When Nb2LuK2CsO8 (space group P-3) is calculated with DFT-r2SCAN, the calculated smallest direct gap is 4.98 eV.
When the cubic SrS(100)/trigonal Hf2N2S(0001) interface is calculated with r2SCAN+rVV10 with HSE06 band edges, the valence band lineup (SrS measured from Hf2N2S) is -1.04 eV and the conduction band lineup (SrS measured from Hf2N2S) is 0.630 eV.
When the hexagonal MoS2(0001)/hexagonal MoTe2(0001) interface is calculated with r2SCAN+rVV10 with HSE06 band edges, the valence band lineup (MoS2 measured from MoTe2) is -0.322 eV and the conduction band lineup (MoS2 measured from MoTe2) is -0.0840 eV. Measurements on the interface of MoTe2 with MoS2 find a valence band offset of 0.9 eV (in size, atomically thin van der Waals heterostructure, XPS and UV-Vis absorption) and a conduction band offset of 0.46 eV (in size, atomically thin van der Waals heterostructure, XPS and UV-Vis absorption).
When monolayer MoSSe (Se side down) on Y(0001) is calculated with r2SCAN+rVV10, the Wad (unrelaxed) is 1.62 J/m², the equilibrium interlayer distance deq is 2.46 Å, the work function Φ of the contact is 3.33 eV and the change in E_vac after adding the 2D layer is 1.67 eV.